Simulation summary

hexagonal VSi$_2$ in P6$_2$22, no. 180, bromine trapped by the vanadium vacancy, Br coordination: 4 V + 8 Si, one Si atom shifted from Si site to V site
functional: r2SCAN+rVV10 on rescaled r2SCAN geometries
remark: not checked against measurements; the lowest interstitial has a host atom off its site, which may take a high barrier to reach; in the undisturbed crystal it would dissolve less, bind to vacancies much more strongly and perhaps move faster
ZPE-uncorrected E$_{bind}$(Br_i–vacancy) with attraction taken as positive: 4.05 eV
energy released when the vacancy captures an interstitial Br atom (positive if exothermic, with r²SCAN zero-point correction): 4.05 eV

hydroxylated (0001) surface of wurtzite ZnO with 5.6 bridging OH groups per nm², C atom (in C4H12GaN2; bonded to 3 H and N; C-N 1.44 Å; one of 2 alike) of the adsorbed product of the step O-H* + Ga(NMe2)3 → O-Ga(NMe2)2* + HNMe2, adsorbate coverage of 0.92 per nm²
functional: PBEsol ΔSCF on r2SCAN+rVV10 geometries
remark: not checked against measurements; the slab has an unscreened polarization field; the product may have lower forms
core-level C 1s binding-energy shift (relative to C bonded to 3 H and N in gaseous Ga(NMe2)3): -2.49 eV

tetragonal HfSiO$_4$ in I4$_1$/amd, no. 141, antisite silicon on the hafnium sublattice paired with an oxygen-site vacancy, charge -1, spin 1/2, about C1 symmetry, nucleus: Si with 3 O at 1.74 to 1.76 Å, part of the defect and with the most spin
functional: r2SCAN on HSE06 geometries
atomic spin population (Voronoi partitioning): 0.633 electrons

polar orthorhombic (Pca21) ZrO2 with uncompensated vacancies on 3.12% of the O sites, clamped to the polar phase's (001) plane at 0% biaxial strain, in its own lowest orientation, Zr32O62 cell
functional: HSE06 on r2SCAN+rVV10 geometries
remark: not checked against measurements
energy difference from the polar Pca2_1 film, E − E$_{film}$(Pca2_1): 0.0 meV per formula unit

amorphous In-Ga-Zn-O (In:Ga:Zn = 2:3:1), O atom (neighbours Ga at 1.90 Å (which has 5 O), Ga at 2.01 Å (5 O), In at 2.17 Å (6 O), Ga at 2.19 Å (5 O); 2.4 Å from the defect) at an O vacancy (charge +2; the missing O was bonded to 1 In and 2 Ga; nearest metals In at 2.1 Å, Ga at 2.3 Å, Ga at 2.5 Å, Ga at 2.6 Å and Ga at 3.5 Å)
functional: r2SCAN with half a core hole
remark: such values missed their lab check; a learned potential made the glass
ΔE$_{onset}$ (O K-edge XAS, relative to the same atom without the defect): -0.50 eV
shift of the intensity-weighted mean energy of the O K-edge absorption vs. the same atom with the defect absent: 0.06 eV

reconstructed amorphous InGaZnO$_4$ with OH, then OH replaced by F at 6.9 per nm², recoil ejection of GaF from the surface, kick along the outward normal to the group GaF as a whole with ligands that it shared with its neighbours, which has 3 Ga-O, 1 Ga-F and 1 F-In bonds to the surface and whose Ga lies 1.70 Å below the highest atom, 1.16 nm² cell at 0 K
functional: RPBE on r2SCAN geometries
remark: not checked against measurements; a learned potential made the glass
energy cost of removing a neutral GaF group with both fragment and surface held rigid: 7.24 eV

cubic IrAl in Pm$\bar{3}$m, no. 221, interstitial iodine (I$_\text{i}$) diffusion
functional: PBEsol + harmonic transition-state theory on rescaled r2SCAN geometries and vibrations
remark: not checked against measurements; the real crystal is probably full of vacancies, unlike this ideal one; the small cell strains the interstitial, raising its energy; the small cell strains the saddle, raising its energy; most of the impurity would be trapped at vacancies, so a measured diffusivity would be lower
common logarithm of the diffusion constant in m² s⁻¹ at 100 °C: -22.9
common logarithm of the diffusion constant in m² s⁻¹ at 400 °C: -15.7
common logarithm of the diffusion constant in m² s⁻¹ at 800 °C: -12.4
diffusion activation energy Q (from the slope of the Arrhenius plot at 400 °C): 1.19 eV
common logarithm of the diffusion frequency factor D₀ in m²/s at 400 °C: -6.9

zircon (ZrSiO$_4$), substitutional fluorine impurity at the oxygen site paired with a substitutional yttrium impurity at the zirconium site, spin-1/2 center with charge +1 and roughly C1 symmetry
functional: HSE06
total fluorine spin population: 0.00 electrons
total oxygen spin population: 1.03 electrons
total silicon spin population: -0.01 electrons
total yttrium spin population: 0.00 electrons
total zirconium spin population: -0.02 electrons

amorphous GaZnO_x (Ga/Zn = 1/5), O atom (of a hydroxyl; neighbours Zn at 2.01 Å (which has 4 O), Zn at 2.03 Å (3 O), Zn at 2.06 Å (4 O); H at 0.980 Å; 0.98 Å from the defect) at interstitial H (charge -1; as a hydroxyl; nearest metals Zn at 2.4 Å, Zn at 2.5 Å, Zn at 2.5 Å, Zn at 2.6 Å and Ga at 2.8 Å)
functional: r2SCAN
remark: such values missed their lab check; a learned potential made the glass; metals trap two of the electrons, and in HSE06 such forms are almost never as stable as charge +1; includes a lasting rearrangement of the glass
oxygen-17 quadrupolar coupling C_Q: -5.06 MHz
η$_Q$: 0.10

amorphous GaZnO_x (Ga/Zn = 1/2), O atom (bonded to 1 Ga and 3 Zn at 1.92 to 2.06 Å), defect-free, melt-quenched sample 3
functional: HSE06 on r2SCAN geometries
remark: such values missed their lab check; a learned potential made the glass
oxygen-17 quadrupolar coupling C_Q: -1.95 MHz

AlN, substitutional boron impurity at the aluminum site paired with a substitutional germanium impurity at the aluminum site, charge +1, Cs symmetry, atom: the defect's B, with 4 N as neighbours
functional: r2SCAN
maximum eigenvalue of the atom's 3×3 on-site Hessian block (all other atoms frozen): 18.0 eV/Å²
self-force constant along the middle principal axis with the rest of the lattice frozen: 16.7 eV/Å²
on-site force constant along the softest direction (all other atoms fixed): 11.9 eV/Å²

gas-phase ion-pair formation e⁻ + Ag(dmae) → Ag⁻ + dmae⁺ (rearranged) + e⁻, dmae: 2-dimethylaminoethoxo
functional: CCSD(T)//ωB97X-D3(BJ)
remark: not checked against measurements
thermodynamic threshold energy at 0 K: 5.67 eV

Pca2_1 ZrO$_2$ (011) slab in vacuum (8 cation layers), polar axis [001], NH occupying surface O sites at a coverage of 3 per 38 Å² on each face
functional: one-shot HSE06 on r2SCAN+rVV10 orbitals and geometries
remark: not checked against measurements; sensitive to the arrangement of H; the k-mesh can miss a band edge
E$_{vac}$ − E$_{CBM}$(bulk) at the positive polar face: 0.21 eV
electron affinity E$_{vac}$ − E$_C$ (bulk E$_C$, surface with negative bound polarization charge): 0.67 eV

HfZrO$_4$ in Pc, no. 7, substitutional aluminum impurity at the zirconium site paired with a substitutional tantalum impurity at the hafnium site, polar orthorhombic phase, Hf and Zr in alternate (001) planes, charge +1, spin 1/2, about C1 symmetry, nucleus: Zr with 7 O at 2.04 to 2.48 Å, 2.48 Å from the atom with the most spin
functional: DD-PBE0 on HSE06 geometries
remark: not checked against measurements; a lower, rearranged state exists
quadrupolar coupling constant of ⁹¹Zr: -38.2 MHz

Ag on Pd's site in amorphous Pd80Si20, mean over sites
functional: PBEsol on r2SCAN geometries
remark: not checked against measurements; a learned potential made the glass; some hops differ from the host atom's; only 2 sites gave a value; sites were chosen for an easy hop of the host's atom
energy gained on bringing a Pd vacancy from far away to a neighbouring site: 0.11 eV

SiO2 on Si(001), O atom (bonded to 2 Si at 1.64 Å with an angle of 145°; 5.0 Å from the defect's centre; 0.7 Å into the Si from the interface) at P on Si's site with added H (charge 0; 3.2 Å into the Si from the interface) in a stack
functional: HSE06 ΔSCF
remark: atoms' shifts narrowly missed their lab check; one small model of the interface
O 1s core-level shift relative to the same atom in the defect-free structure: 0.02 eV

Ru(10$\bar{1}$1) with one Ru atom 4.4 Å below the surface replaced by F
functional: RPBE on rescaled rev-vdW-DF2 geometries
remark: the same calculation in rev-vdW-DF2 missed its lab check on pure metals
substitution energy ΔE$_{sub}$ (F source: HF gas minus 0.5 H$_2$, Ru sink: solid Ru): 4.68 eV

dissociative ionization of gas-phase C$_6$F$_6$ by electron impact to give C$_6$F$_5$⁺ + F + 2e⁻, parent molecule: hexafluorobenzene
functional: CCSD(T)//ωB97X-D3(BJ)
remark: a ground state's spin is unsure
thermodynamic threshold energy at 0 K: 15.02 eV

unsupported (0001) film of hexagonal (P-3m1) La$_2$O$_3$, 4 cation layers thick, 2 oxygen atoms added as peroxide on each side per 53 Å² cell, 2×2 in-plane supercell, Miller indices from a 3.9×3.9×6.1 Å cell
functional: r2SCAN+rVV10
remark: not checked against measurements
mean cation Bader charge Q$_B$ in cation layer 1 from the surface, averaged over the upper and lower faces: 2.10 e
mean cation Bader charge Q$_B$ in cation layer 2 from the surface, averaged over the upper and lower faces: 2.10 e

symmetrically dimerized bare diamond(100)(2×1) surface, C atom (in C5H7O2; bonded to 3 H and C; one of 2 alike) of reacted acetylacetone (enol) (split into C5H7O2 (on C) and H (on C)), adsorbate coverage of 0.99 per nm²
functional: HSE06 ΔSCF on r2SCAN+rVV10 geometries
remark: not checked against measurements; other products may be lower
core-level shift of C 1s with respect to the C bonded to 3 H and C in gaseous acetylacetone, averaged over 2 such atoms: -0.98 eV

a-Si:H with C_H = 10 at.% (simulation cell: H$_{12}$Si$_{108}$), reaction Si-H + H2S → Si-SH + H2 of one molecule with one Si-H bond, at one 1.49 Å bond picked for a low transition state, with the attacked Si bonded to 1 H and 3 Si, and the leaving H to 1 Si, before the molecule comes
functional: r2SCAN+rVV10
remark: a learned potential made the glass
partial charge of the attacked silicon from Bader analysis: 0.69 e
Bader charge of the leaving hydrogen: -0.62 e

bare α-Al2O3(0001), band of the antisymmetric deformation of CH3 bonded to N (mixed with the umbrella of CH3 bonded to N; 8 modes per cell) at the reacting site after the step SiMe2(NMe2)2 → SiMe2(NMe2)* + NMe2*, 1.4 nm² cell
functional: rev-vdW-DF2
remark: such values missed their lab check in r2SCAN+rVV10; other bonds also changed, which the equation doesn't show; the product may have lower forms
intensity-weighted mean harmonic frequency: 1446 cm⁻¹

β-Ga$_2$O$_3$ (010) surface without adsorbates, O atom (bonded to H and C, and to Ga of the surface; donating an H bond to O) of intact adsorbed EtOH, adsorbate coverage of 0.73 per nm²
functional: HSE06 ΔSCF on r2SCAN+rVV10 geometries
remark: not checked against measurements; the surface is metastable, as it has a lower form
O 1s core-level shift relative to O bonded to H and C in gaseous EtOH: 0.00 eV

solid Zn2(C17H32N3)2(Et)2 (C17H32N3 has SMILES CCN(CC)C(=NC1CCCCC1)[N-]C1CCCCC1), molecular crystal, space group P-1
functional: r2SCAN+rVV10//rev-vdW-DF2
remark: the same calculation in rev-vdW-DF2 missed its lab check on differences between like compounds; melting and decomposition are ignored; a very soft mode may overstate the entropy and pressure
base-10 logarithm of the vapor pressure in Pa at 25 °C: -9.4
base-10 logarithm of the vapor pressure in Pa at 125 °C: -1.8
base-10 logarithm of the vapor pressure in Pa at 175 °C: 0.7
base-10 logarithm of the vapor pressure in Pa at 225 °C: 2.7
temperature giving 1 Torr saturation vapor pressure over the solid: 482 K

Ti in P63/mmc, Sc on Ti's site at the top of the slip by 1/3[-12-10] on (10-10)
functional: RPBE on r2SCAN geometries
remark: not checked against measurements
E$_{seg}$ at the site nearest the fault plane, negative for binding: -0.177 eV

OH/H-terminated Si(100)-(2×1) (one of each per dimer, all OH on the same side of the dimer row), N atom (in C12H31MoN4; bonded to 2 C and Mo; accepting an H bond from O) of reacted Mo(NtBu)2(NMe2)2 (turned into C12H31MoN4 (with H from the slab, on O)), adsorbate coverage of 0.42 per nm²
functional: HSE06 ΔSCF on r2SCAN+rVV10 geometries
remark: its lab check passed, but had no case like this; the surface is metastable, as it has a lower form; other products may be lower
N 1s BE (vs. E$_{vac}$ of the adsorbate-free surface, one-point calibration to experiment): 402.35 eV

reaction [CH3][N]1[Si]2[N]([CH3])[C]12[CH3]* → cyclo[C(CH3)N(CH3)SiN(CH3)]* on Ni/Si-terminated NiSi(010) (axes b < a < c)
functional: rev-vdW-DF2
remark: this method missed its lab check; further bonds break past the saddle
E$_{TS}$ − E$_{IS}$, with the adsorbed reactant as initial state: 0.31 eV

low-cristobalite SiO$_2$(101) carrying 4.9 single (Q³) SiOH groups per 100 Å², reaction O-H* + AlMe2Cl → O-AlMe2* + HCl (first ligand exchange), in-plane supercell area of 1.63 nm²
functional: HSE06-D3(BJ)//r2SCAN+rVV10 with a ωB97M-V cluster correction
remark: r2SCAN+rVV10 missed its lab check on barriers
activation energy, taken as the largest minimum-to-saddle rise: 0.69 eV
barrier height measured from the separated reactants: -0.77 eV
reverse barrier from an intermediate: 0.53 eV
overall barrier height including desorption, max(E$_j$ − E$_i$) over all states i and later states j: 0.69 eV

decomposition of Si$_2$H$_6$* to SiH$_3$SiH$_2$* + H* over silicon-terminated tetragonal WSi$_2$(112) with preadsorbed oxygen (12.9 atoms/nm²), in-plane cell area 1.24 nm²
functional: harmonic transition-state theory on rev-vdW-DF2
remark: this method missed its lab check on clean surfaces' barriers; the surface itself rearranges; may include a further rebuilding of the surface
log10 of the forward rate coefficient in s⁻¹ at 200 °C: -0.8
log10 of the forward rate coefficient in s⁻¹ at 300 °C: 1.6
log10 of the forward rate coefficient in s⁻¹ at 400 °C: 3.3
common logarithm of the rate constant of the back reaction in s⁻¹ per site, at 300 °C and unit coverages: 0.2
log10 of the reactive sticking coefficient at 300 °C, neglecting site blocking by the layer: -9.8

BPSG oxide with atomic ratios B/Si = 3/14 and P/Si = 2/14 (simulation cell Si$_{28}$B$_6$P$_4$O$_{75}$), reaction Si-O + CH3OH → Si-OCH3 + H-O of one molecule with one Si-O bond, single site chosen for low TS energy, bond length: 1.63 Å, attacked Si coordination: 4 O, leaving O coordination: 1 P + 1 Si, bond angle at that O: 151°
functional: r2SCAN+rVV10
remark: the glass is a bond-switching model
ZPE correction to the energy of the reactant complex (relative to the isolated molecule and pristine glass): 0.07 eV
ZPVE contribution to the reaction energy ΔE$_r$ (w.r.t. the gas-phase reactant and guest-free glass): 0.06 eV

cubic PtAl$_2$ in Fm$\bar{3}$m, no. 225, rhodium diffusion via vacancies, substitutional on the Al site, paired with V_Al
functional: RPBE on r2SCAN geometries
remark: not checked against measurements
binding energy of the solute–vacancy pair (positive values mean binding): 0.96 eV

unsupported (0001) film of hexagonal (P-3m1) La$_2$O$_3$, 6 cation layers thick, indexed on a 3.9 × 3.9 × 6.1 Å cell, 2×2 cell, bare, doped with 1 Si for La and 1 N for O per 53 Å² cell, dopants in the outermost cation layer
functional: one-shot HSE06 on r2SCAN+rVV10 orbitals and geometries
remark: not checked against measurements; includes a lasting rearrangement of the host; the k-mesh can miss a band edge
ionisation potential of the dopant-side surface: 4.57 eV
ionization potential on the side away from the dopants: 5.03 eV
surface electron affinity on the side of the slab closer to the dopants: 0.88 eV
electron affinity E$_{ea}$ of the film face away from the dopants: 1.34 eV
calculated bandgap (counting any surface states): 3.7 eV